Computed values

With PBEsol, we obtain for K$_2$LuAuI$_6$ (space group Fm$\bar{3}$m) a theoretical band gap of 0.70 eV.
Calculations on TmMnGe (space group Pnma) with PBE yield a formation energy of -0.53 eV per atom.
Calculations on TiCoAl$_2$ (space group Fm$\bar{3}$m) with PW91 yield a density of states within about 0.2 eV of the Fermi level of 1.009 states/eV per atom, a mean Fermi velocity of 1.859 10⁵ m/s, a spin polarisation near the Fermi level of 75.88 % and a largest spin moment on one atom of 0.623 μB.
Calculations on LaAl$_2$B (space group P6$_2$22) (uniaxial strain ∥ [11$\bar{2}$0]: +2%) with PBEsol yield a density of states within about 0.4 eV of the Fermi level of 0.484 states/eV per atom.
With PBE, we obtain for rhombohedral BiFeO3 (space group R3c) (+1% biaxial strain in the (0001) plane) a theoretical smallest direct gap of 1.048 eV.
Calculations on KLaHf$_2$O$_6$ (space group P4/mmm) (under 3 GPa) with PBEsol+D3(BJ)-ATM yield a volume of 13.3 Å³ per atom.
With r2SCAN+rVV10, we obtain for SnGeO$_2$S$_2$ (space group Cmmm) (under 8 GPa) (remark: doubtful) a density of states within about 0.2 eV of the Fermi level of 0.052 states/eV per atom.
With r²SCAN, we obtain for ordered Ge$_{0.5}$Si$_{0.5}$O$_2$ (space group P$\bar{6}$m2) (remark: doubtful) a hole mass (harmonic mean over directions) of 1.856 m_e.